First-principles data

Crystal & Symmetry & System & Functional & Remark & Substitutional energy [eV] \\
\hline
orthorhombic TiTaAl$_{4}$ & Imma & point defect Ge$_{\mathrm{Al}}$ (site 2 of 4), 1 in 16 & PET-MAD-S 1.6 (machine-learned potential) & - & 0.4 \\
trigonal W$_{2}$SSe$_{3}$ & P3m1 & point defect Bi$_{\mathrm{S}}$, 1 in 4 & PBE+D3(BJ) & - & 2.9 \\
cubic Be$_{3}$P$_{2}$ & Ia$\bar{3}$ & point defect Al$_{\mathrm{Be}}$, 1 in 24 & PET-OMAD-S (machine-learned potential) & - & 0.1 \\
triclinic Bi$_{3}$SbSe$_{3}$Te$_{3}$ & P1 & point defect Sn$_{\mathrm{Bi}}$ (site 1 of 3), 1 in 9 & SevenNet-0+D3(BJ) (machine-learned potential) & - & -0.1 \\
tetragonal Cu$_{2}$AlGaSe$_{4}$ & I$\bar{4}$ & point defect Te$_{\mathrm{Se}}$, 1 in 16 & DFT-PBE & - & 0.6 \\
CdZnSSe & P3m1 & I substituting for S, under -1% of biaxial strain in the (0001) plane (on the ordered crystal's own axes), 1 in 9 & DFT-PBE & - & 1.6 \\
orthorhombic TaWN$_{2}$ & Pmm2 & point defect Ru$_{\mathrm{Ta}}$ (site 2 of 2), 1 in 6 & DFT-PBE & - & 2.6 \\
hP12-WB2 & P63/mmc & Cl substituting for B (site 2 of 3), 1 in 32 & DFT-r2SCAN & doubtful: it includes the strain energy of another functional's geometry & 8.9 \\
monoclinic GeSi$_{3}$O$_{8}$ & C2 & point defect Ga$_{\mathrm{Si}}$ (site 1 of 2), 1 in 12 & DFT-r2SCAN & - & 6.2 \\
monoclinic TeSe$_{5}$ & C2 & point defect P$_{\mathrm{Te}}$, under +1.5% of biaxial strain in the (010) plane (on the ordered crystal's own axes), 1 in 6 & PET-MAD-S 1.6+D3(BJ) (machine-learned potential) & - & 0.5 \\
tetragonal TiSi$_{3}$C$_{4}$ & P$\bar{4}$m2 & point defect Hf$_{\mathrm{Ti}}$, 1 in 4 & PET-OMat-S (machine-learned potential) & - & 0.2 \\
Si2GeN4 & P21/m & C substituting for N (site 2 of 4), 1 in 16 & DFT-r2SCAN & doubtful: it includes the strain energy of another functional's geometry & 3.1 \\